Calculated properties

| crystal | case | theory | remark | result |
|---|---|---|---|---|
| amorphous InGaZnO4 with 6.9 OH per nm² | band of the Ga-O stretch of O bonded to two Ga and two Zn (one mode per cell) at the reacting site before the step O-H* + O-ZnEt* → (O)2Zn* + C2H6 (earlier: ZnEt2 binds at O-H and loses Et as C2H6), 1.2 nm² cell | DFT (PBEsol) | not checked against measurements; one small patch, and a learned potential made the glass; less sure, as it couples to atoms that were held; rough, from few k-points | absolute IR intensity A per cell (E ∥ surface, both directions summed) 150 km/mol |
| Ir(cyclo[CCHCHCHCH]) adsorbed on Al/Ir-terminated IrAl(110) precovered with 4.9 AlCl per nm² | 1.02 nm² cell | RPBE//rev-vdW-DF2 | the same calculation in rev-vdW-DF2 missed its lab check on clean surfaces; the layer rearranges into a higher form than its reference, and a lower one may exist; an adsorbed state may be short-lived | formation energy (reference species: Ir(s), CH4(g), H2(g)) 6.99 eV; change in adsorption energy relative to the clean surface (positive = weaker binding) -0.45 eV |
| reaction MoCp2Cl2* → MoCp2Cl* + Cl* on Mo(110) precovered with 6.8 Cl per nm² | slab cell with a surface area of 1.75 nm² | harmonic transition-state theory on r2SCAN+rVV10//rev-vdW-DF2 | the same calculation in rev-vdW-DF2 missed its lab check on clean surfaces' barriers; an adsorbed state may be short-lived; no saddle, as the path falls straight to the products; may be too fast, as any rise to the separated fragments isn't counted | log10 of the forward rate constant in s⁻¹ at 200 °C 9.5; log10 of the forward rate constant in s⁻¹ at 300 °C 10.0; log10 of the forward rate constant in s⁻¹ at 400 °C 10.3 |
| gas-phase ligand-exchange reaction RuF5 + TiCl4 → RuClF4 + TiCl3F | - | ωB97X-D3(BJ) | - | newly formed Ru–Cl bond distance in product 1 2.14 angstrom; Mayer's bond order for the new ruthenium-chlorine bond in the first-listed product 1.23; net atomic charge of Ru in the first product by Hirshfeld partitioning 0.91 e; Ti–F internuclear separation for the new bond in the second-listed product 1.73 angstrom; Mayer bond order of the new Ti-F bond in the second product 1.03; q(Ti) (Hirshfeld, second product) 0.52 e |